First-principles data

Task: estimate the G₀W₀@r2SCAN, with spin-orbit coupling where it matters, averaged at 300 K, over all directions result for the barium hafnium titanium oxide Ba4Hf3TiO12 (space group P4/mmm).
Answer: average hole effective mass (G0W0) 1.77 m_e

Task: estimate the G₀W₀@r2SCAN, with spin-orbit coupling where it matters, averaged at 300 K, over all directions result for the cesium hafnium oxide Cs2HfO3 (space group Cmcm).
Answer: average hole effective mass (G0W0) 4.04 m_e

Q: What does G₀W₀@r2SCAN, with spin-orbit coupling where it matters, averaged at 300 K, over all directions give for AlAsO3 (space group R-3)?
A: The average hole effective mass (G0W0) is 1.247 m_e.

Task: estimate the G₀W₀@r2SCAN, with spin-orbit coupling where it matters, averaged at 300 K, over all directions result for rutile germania (space group P4_2/mnm) (start: r²SCAN, carriers: holes).
Answer: average hole effective mass (G0W0) 1.42 m_e